First-principles data

When the gas-phase ion-pair formation e⁻ + AcOEt → CH3CHOC(O)CH3⁺ + H⁻ + e⁻ (parent molecule: ethyl acetate) is calculated with ωB97M-V//ωB97X-D3(BJ) (remark: not checked against measurements), the thermochemical threshold E$_{th}$(0 K) is 9.91 eV.
When the gas-phase dissociative ionization e⁻ + PH2(NHtBu) → PH2 + NHtBu⁺ (rearranged) + 2 e⁻ is calculated with ωB97M-V//ωB97X-D3(BJ) (remark: not checked against measurements), the thermochemical threshold E$_{th}$(0 K) is 8.01 eV.
When the gas-phase dissociative electron attachment e⁻ + SnMe2 → SnMe + CH3⁻ is calculated with r²SCAN-D4//ωB97X-D3(BJ) (remark: not checked against measurements), the thermochemical threshold E$_{th}$(0 K) is 2.29 eV.
We ran PBE0-D3(BJ)//ωB97X-D3(BJ) on the gas-phase dissociative ionization e⁻ + Ru(chd)(CO)3 → Ru(CO)3⁺ + chd + 2 e⁻ (chd: 1,3-cyclohexadiene) (remark: not checked against measurements) and found that its thermochemical threshold E$_{th}$(0 K) is 10.24 eV.
When the gas-phase dissociative electron attachment e⁻ + OsMe2 → OsMe + CH3⁻ is calculated with r²SCAN-D4//ωB97X-D3(BJ) (remark: not checked against measurements), the thermochemical threshold E$_{th}$(0 K) is 2.84 eV.
When dissociative electron attachment to gas-phase ZrF(OH)$_3$ producing ZrF(OH)$_2$⁻ and OH is calculated with B2GP-PLYP-D3(BJ)//ωB97X-D3(BJ) (remark: not checked against measurements), the thermochemical threshold E$_{th}$(0 K) is 4.95 eV.
We ran CCSD(T)//ωB97X-D3(BJ) on the gas-phase dissociative ionization e⁻ + PtOCl → PtO + Cl⁺ + 2 e⁻ (remark: not checked against measurements; some of this molecule's thresholds have a large triples correction; a ground state's spin is unsure) and found that its thermochemical threshold E$_{th}$(0 K) is 16.20 eV.
When the gas-phase dissociative electron attachment e⁻ + SbO2 → SbO + O⁻ is calculated with r²SCAN-D4//ωB97X-D3(BJ) (remark: not checked against measurements), the thermochemical threshold E$_{th}$(0 K) is 1.78 eV.
When the gas-phase ion-pair formation e⁻ + GaMe2(dmp) → GaMe(dmp)⁺ + CH3⁻ + e⁻ (dmp: 3-dimethylaminopropyl) is calculated with r²SCAN-D4//ωB97X-D3(BJ) (remark: not checked against measurements), the thermochemical threshold E$_{th}$(0 K) is 7.96 eV.
We ran ωB97M-V//ωB97X-D3(BJ) on the gas-phase dissociative electron attachment e⁻ + SnH(vinyl) → Sn(vinyl)⁻ + H (remark: not checked against measurements) and found that its thermochemical threshold E$_{th}$(0 K) is 1.63 eV.
We ran B2GP-PLYP-D3(BJ)//ωB97X-D3(BJ) on dissociative electron attachment to gas-phase FeF$_2$(CO)$_4$ producing FeF$_2$(CO)$_3$⁻ and CO (remark: not checked against measurements; a ground state's spin is unsure; spin-contaminated) and found that its thermochemical threshold E$_{th}$(0 K) is -2.09 eV.
We ran PBE0-D3(BJ)//ωB97X-D3(BJ) on the gas-phase DEA channel Al(O$_2$CH)$_2$ + e⁻ → Al(O$_2$CH)⁻ (rearranged) + O$_2$CH (remark: not checked against measurements) and found that its thermochemical threshold E$_{th}$(0 K) is 3.58 eV.
We ran ωB97M-V//ωB97X-D3(BJ) on the gas-phase reaction e + W(CO)$_5$(PH$_3$) → PH$_3$⁺ + W(CO)$_5$ + 2e (remark: not checked against measurements) and found that its thermochemical threshold E$_{th}$(0 K) is 11.49 eV.
We ran ωB97M-V//ωB97X-D3(BJ) on the gas-phase dissociative ionization e⁻ + Rh(dmae)2 → Rh(dmae)⁺ + dmae + 2 e⁻ (dmae: 2-dimethylaminoethoxo) (remark: not checked against measurements) and found that its thermochemical threshold E$_{th}$(0 K) is 11.09 eV.
We ran B2GP-PLYP-D3(BJ)//ωB97X-D3(BJ) on the gas-phase dissociative ionization e⁻ + AlH2(NMe3) → AlH2⁺ + NMe3 + 2 e⁻ (remark: not checked against measurements) and found that its thermochemical threshold E$_{th}$(0 K) is 8.25 eV.
We ran r²SCAN-D4//ωB97X-D3(BJ) on the gas-phase ion-pair formation e⁻ + WOF4(OMe2) → WF4(OMe2)⁺ + O⁻ + e⁻ (remark: not checked against measurements) and found that its thermochemical threshold E$_{th}$(0 K) is 13.23 eV.